SevenNet-l3i5 (machine-learned potential) predicts that PbFCl-type LaSeF has a shear modulus (Hill average) of 33.53 GPa, a Young's modulus (Hill average) of 89.06 GPa, an elastic constant C11 of 133.8 GPa, an elastic constant C12 of 71.63 GPa, an elastic constant C13 of 65.41 GPa and an elastic constant C33 of 109.8 GPa.
PBEsol predicts that In2GaN3 (Pm) has a shear modulus (Hill average) of 64.08 GPa, a Young's modulus (Hill average) of 168.1 GPa, a Poisson's ratio (Hill average) of 0.311, a Vickers hardness (empirical estimate) of 9.676 GPa, a longitudinal speed of sound in a polycrystal of 5.894 km/s and a transverse speed of sound in a polycrystal of 3.085 km/s.
PBEsol predicts that LiTiRhGe (F-43m, #216) has a shear modulus (Hill average) of 77.49 GPa, a Young's modulus (Hill average) of 199.5 GPa, an elastic constant C11 of 211.5 GPa, an elastic constant C12 of 128.3 GPa and an elastic constant C44 of 117.5 GPa.
PET-OMat-S (machine-learned potential) predicts that WRh<sub>2</sub> (Immm, #71) has a shear modulus (Hill average) of 119.7 GPa, a Young's modulus (Hill average) of 311.2 GPa, a Poisson's ratio (Hill average) of 0.300, a longitudinal speed of sound in a polycrystal of 5.337 km/s, a transverse speed of sound in a polycrystal of 2.851 km/s and an elastic Debye temperature of 387.5 K.
PET-OMAD-S (machine-learned potential) predicts that LiBeP (R-3m, #166) has a shear modulus (Hill average) of 55.78 GPa, a Young's modulus (Hill average) of 131.2 GPa, an elastic constant C11 of 163.8 GPa, an elastic constant C12 of 33.54 GPa, an elastic constant C13 of 26.11 GPa and an elastic constant C33 of 117.8 GPa.
PBEsol predicts that CaHgF<sub>4</sub> (P4/mmm, #123) has a shear modulus (Hill average) of 27.35 GPa, a Young's modulus (Hill average) of 74.83 GPa, an elastic constant C11 of 131.4 GPa, an elastic constant C12 of 84.67 GPa and an elastic constant C13 of 64.87 GPa.
MACE-MPA-0 (machine-learned potential) gives ordered Mg<sub>0.25</sub>Hg<sub>0.25</sub>Zn<sub>0.5</sub>S (R3m, #160) a shear modulus (Hill average) of 22.90 GPa, a Young's modulus (Hill average) of 60.81 GPa, an elastic constant C11 of 93.75 GPa, an elastic constant C12 of 41.65 GPa, an elastic constant C13 of 37.20 GPa and an elastic constant C33 of 109.9 GPa.
PET-OMat-S (machine-learned potential) predicts that ordered Ta<sub>2</sub>W<sub>0.5</sub>Mo<sub>0.5</sub> (Amm2, #38) has a shear modulus (Hill average) of 55.01 GPa, a Young's modulus (Hill average) of 151.9 GPa, a highest zone-centre vibration of the computed cell of 202.5 cm⁻¹, an energy of mixing from W5Mo and Ta5Mo in the Cmmm structure of -58.07 meV/atom, a Poisson's ratio (Hill average) of 0.380 and a longitudinal speed of sound in a polycrystal of 4.224 km/s.
PET-OMat-S (machine-learned potential) predicts that Ti<sub>3</sub>Ge (I4/mmm, #139) has a shear modulus (Hill average) of 50.28 GPa, a Young's modulus (Hill average) of 131.4 GPa, an elastic constant C11 of 149.9 GPa, an elastic constant C12 of 100.9 GPa, an elastic constant C13 of 92.64 GPa and an elastic constant C33 of 150.6 GPa.
PET-OMat-S (machine-learned potential) gives Fe<sub>2</sub>Zn<sub>2</sub>OS<sub>3</sub> (C222, #21) a shear modulus (Hill average) of 14.02 GPa, a Young's modulus (Hill average) of 39.82 GPa, a highest zone-centre vibration of the computed cell of 407.1 cm⁻¹, a Poisson's ratio (Hill average) of 0.420, a longitudinal speed of sound in a polycrystal of 4.751 km/s and a transverse speed of sound in a polycrystal of 1.761 km/s.
PET-MAD-S 1.6 (machine-learned potential) predicts that ordered Mg<sub>0.5</sub>Cd<sub>0.25</sub>Zn<sub>0.25</sub>Se (Pmm2, #25) has a shear modulus (Hill average) of 19.61 GPa, a Young's modulus (Hill average) of 52.10 GPa, a highest zone-centre vibration of the computed cell of 296.7 cm⁻¹, a Poisson's ratio (Hill average) of 0.328, a longitudinal speed of sound in a polycrystal of 4.204 km/s and a transverse speed of sound in a polycrystal of 2.125 km/s.
PBEsol gives ordered In<sub>0.5</sub>Ga<sub>0.25</sub>Al<sub>0.25</sub>P<sub>0.75</sub>Sb<sub>0.25</sub> (Cm, #8) a shear modulus (Hill average) of 33.82 GPa, a Young's modulus (Hill average) of 86.69 GPa, a highest zone-centre vibration of the computed cell of 383.0 cm⁻¹, an energy of mixing from In3AlP3Sb and Ga3AlP3Sb in the R3m structure of 10.73 meV/atom, a Poisson's ratio (Hill average) of 0.282 and a Vickers hardness (empirical estimate) of 5.106 GPa.
PBEsol predicts that ordered Ga<sub>0.5</sub>Al<sub>0.5</sub>Sb (P2<sub>1</sub>/m, #11) has a shear modulus (Hill average) of 26.44 GPa, a Young's modulus (Hill average) of 67.48 GPa, a Poisson's ratio (Hill average) of 0.276, a Vickers hardness (empirical estimate) of 3.992 GPa, a longitudinal speed of sound in a polycrystal of 4.205 km/s and a transverse speed of sound in a polycrystal of 2.339 km/s. Measurements on Ga0.5Al0.5Sb (alloy, F-43m) find a Knoop hardness of 335 kgf/mm² (polycrystal).
MACE-MPA-0 (machine-learned potential) predicts that CdB<sub>2</sub>SiO<sub>6</sub> (R-3, #148) has a shear modulus (Hill average) of 79.11 GPa, a Young's modulus (Hill average) of 203.8 GPa, an elastic constant C11 of 385.0 GPa, an elastic constant C12 of 120.3 GPa, an elastic constant C13 of 82.92 GPa and an elastic constant C33 of 193.8 GPa.
MACE-MPA-0 (machine-learned potential) gives AlIn<sub>5</sub>SbAs<sub>5</sub> (P1, #1) a shear modulus (Hill average) of 17.19 GPa, a Young's modulus (Hill average) of 45.36 GPa, a highest zone-centre vibration of the computed cell of 270.0 cm⁻¹, an energy of mixing from In6SbAs5 and Al6SbAs5 in the Cm structure of 10.25 meV/atom, a Poisson's ratio (Hill average) of 0.319 and a Vickers hardness (empirical estimate) of 2.595 GPa.
r2SCAN predicts that tetragonal BaTiN2 (P4/nmm) has a shear modulus (Hill average) of 49.51 GPa, a Young's modulus (Hill average) of 129.4 GPa, an elastic constant C11 of 193.3 GPa, an elastic constant C12 of 139.5 GPa and an elastic constant C13 of 63.83 GPa.
LDA predicts that B1 CaTe has a shear modulus (Hill average) of 27.59 GPa, a Young's modulus (Hill average) of 68.61 GPa, an elastic constant C11 of 104.9 GPa, an elastic constant C12 of 14.37 GPa, an elastic constant C44 of 19.58 GPa and a highest zone-centre vibration of the computed cell of 182.1 cm⁻¹.
PET-OMat-S (machine-learned potential) predicts that MgGeBi<sub>2</sub> (I-42d, #122) has a shear modulus (Hill average) of 11.45 GPa, a Young's modulus (Hill average) of 30.88 GPa, an elastic constant C11 of 44.23 GPa, an elastic constant C12 of 32.17 GPa, an elastic constant C13 of 27.92 GPa and an elastic constant C33 of 42.21 GPa.
PET-OMat-S (machine-learned potential) gives CoPd<sub>2</sub>Si<sub>6</sub> (P-3m1, #164) (remark: doubtful: it relaxed to a cell whose proportions differ from the given one's by over 8%) a shear modulus (Hill average) of 38.60 GPa, a Young's modulus (Hill average) of 105.7 GPa, an elastic constant C11 of 197.4 GPa, an elastic constant C12 of 106.2 GPa, an elastic constant C13 of 110.0 GPa and an elastic constant C33 of 166.8 GPa.
PET-OMat-S (machine-learned potential) predicts that Au<sub>2</sub>In<sub>3</sub>Sn (P-4m2, #115) has a shear modulus (Hill average) of 15.27 GPa, a Young's modulus (Hill average) of 41.21 GPa, an elastic constant C11 of 67.49 GPa, an elastic constant C12 of 35.80 GPa, an elastic constant C13 of 35.46 GPa and an elastic constant C33 of 61.33 GPa.
MACE-MPA-0 (machine-learned potential) predicts that Ti<sub>2</sub>Zr<sub>2</sub>N<sub>3</sub> (C2/m, #12) has a shear modulus (Hill average) of 99.06 GPa, a Young's modulus (Hill average) of 255.6 GPa, a Poisson's ratio (Hill average) of 0.290, a longitudinal speed of sound in a polycrystal of 7.358 km/s, a transverse speed of sound in a polycrystal of 4.000 km/s and an elastic Debye temperature of 576.1 K.
MACE-MPA-0 (machine-learned potential) predicts that ordered PbGe<sub>0.5</sub>Si<sub>0.5</sub>Te<sub>4</sub> (C2/m, #12) has a shear modulus (Hill average) of 7.93 GPa, a Young's modulus (Hill average) of 21.76 GPa, a Poisson's ratio (Hill average) of 0.372, a longitudinal speed of sound in a polycrystal of 2.517 km/s, a transverse speed of sound in a polycrystal of 1.135 km/s and an elastic Debye temperature of 117.0 K.
rVV10 predicts that Sn4SiS4Se6 (P3m1) has a shear modulus (Hill average) of 18.06 GPa, a Young's modulus (Hill average) of 46.35 GPa, an elastic constant C11 of 100.7 GPa, an elastic constant C12 of 35.27 GPa and an elastic constant C13 of 17.63 GPa.
PET-OMAD-S+D3(BJ) (machine-learned potential) predicts that Y<sub>2</sub>H<sub>2</sub>TeSe<sub>3</sub> (Pm, #6) has a shear modulus (Hill average) of 16.76 GPa, a Young's modulus (Hill average) of 42.64 GPa, a highest zone-centre vibration of the computed cell of 2258 cm⁻¹, an energy of mixing from YHSe2 and YHTe2 in the P21/m structure of 21.84 meV/atom and a Poisson's ratio (Hill average) of 0.272.